Simulation summary

When the reaction Al(EtCp)(CH3)2* → Al(EtCp)(CH3)* + CH3* on Al-terminated RuAl(100) is calculated with optB88-vdW//rev-vdW-DF2 (remark: the same calculation in rev-vdW-DF2 missed its lab check; an adsorbate's ring lies on the surface, and has nearly left its metal), the activation energy (Ea) relative to the adsorbed reactant state is 0.92 eV. When an O atom (neighbours In at 2.08 Å (which has 6 O), In at 2.09 Å (6 O), In at 2.16 Å (6 O)) in amorphous indium gallium zinc oxide with an atomic ratio of In:Ga:Zn = 2:1:1 (quenched structure 8, no defects, broadening of 1 eV, energy axis shifted so the ZnO peak matches experiment) is calculated with r2SCAN with a full core hole (remark: not checked against measurements; a learned potential made the glass), the absolute height of the 1st of 2 peaks in the oxygen K-edge absorption spectrum is 1.06 Mb and the O K-edge XAS peak cross-section (peak 2 of 2) is 0.78 Mb. We ran rev-vdW-DF2 on gaseous Li2(diglyme)(hfac)2(H2O) (from the crystal with space group P-1, Z = 2 per primitive cell, ordered model of the disordered structure) and found that its lowest harmonic wavenumber is 8 cm^-1. When near-interface V_N, Si3N4 on the polar faces of Al0.25Ga0.75N (d = 3.9 Å from interface 1 on the Al0.25Ga0.75N side, metal-polar Al0.25Ga0.75N (0001) contacting Si3N4, 4×Ga coordination) is calculated with r2SCAN meta-GGA (remark: one site in one model; shallow levels aren't counted), the thermodynamically stable charge state for EF at the Al0.25Ga0.75N valence band maximum is 3 e and the thermodynamically stable charge state at EF = E_CBM in Al0.25Ga0.75N is -1 e. When a Cl atom (bonded to Si) of intact adsorbed SiMeCl3 on uncovered (111) face of rhodium (coverage = 1.01/nm2) is calculated with r2SCAN on r2SCAN+rVV10 geometries (remark: at best metastable, as a reacted form is lower; the hole is probably overscreened in this small cell; a charge-transfer final state, so the main line may lie higher), the net Bader charge of the core-ionized chlorine atom, core-hole charge included is -0.10 e and the Bader electron gain ΔN of the adsorbate in response to core ionization (overestimates the transferred charge) is 0.59. We ran RPBE on a 3-atom Bi cluster on bare NiAl(110) (lowest form found, unreacted with the surface) (remark: the same calculation in r2SCAN+rVV10 missed its lab check) and found that its binding energy per atom relative to isolated adatoms (positive = bound) is 0.10 eV, its binding energy of one atom to the rest of the adsorbed cluster, relative to an isolated adatom (positive if bound) is 0.10 eV and its binding energy per atom relative to free atoms (positive = bound) is 2.81 eV. When the reaction H2* → 2 H* on Mo(110) precovered with 1.7 PhMe per nm² (supercell area of 1.75 nm²) is calculated with harmonic transition-state theory on rev-vdW-DF2 (remark: this method missed its lab check on clean surfaces' barriers; the search may have missed a lower arrangement of the layer), the log10(k1/s⁻¹), forward step, T = 200 °C is 13.0, the log10(k1/s⁻¹), forward step, T = 300 °C is 13.1, the log10(k1/s⁻¹), forward step, T = 400 °C is 13.1, the base-10 logarithm of the per-site reverse rate constant in s⁻¹ at 300 °C and unit coverages is 4.0 and the log10(reaction probability per collision from the gas) at 300 °C, site blocking by the layer ignored is 0.0. We ran r2SCAN meta-GGA on an O atom (bonded to 1 In and 2 Ga; to 3 Ga without the defect; 1.67 Å from the defect) at an O vacancy with two H 3.5 and 4.1 Å away (charge 0; as two H on metals; the missing O was bonded to 1 In and 2 Ga; the metals nearest to the vacant site are Ga at 2.0 Å, In at 2.0 Å, Ga at 2.3 Å, In at 3.0 Å and In at 3.5 Å) in amorphous InGaO_x (In/Ga = 1/2) (remark: not checked against measurements; a learned potential made the glass; with the core hole its sign may differ) and found that its O 1s BE shift (initial state only) vs. mean O BE of the defect-free film is 0.35 eV and its initial-state oxygen 1s core-electron binding energy minus that of the same atom without the defect is 0.46 eV.